DFT results

formula & space group & case & method & remark & mean Fermi velocity v$_F$ [×10⁵ m/s] \\
\hline
Ru & - & r2SCAN structure & r2SCAN with spin–orbit coupling & - & 7.47 \\
Tl & Fm-3m & r2SCAN structure & HSE06 & the lattice has imaginary phonons at 295 K in one or more functionals & 14.6 \\
Al$_3$Ir & P6$_3$/mmc, #194 & r2SCAN structure & LAK & - & 6.65 \\
alpha-PdBi$_2$ & - & r2SCAN structure, axes b < c < a & LAK & - & 8.17 \\